Computed values

Crystal, Symmetry, Method, Spin magnetic moment of Fe [μ_B]
copper iron selenide, No. 111, HSEsol, 3.57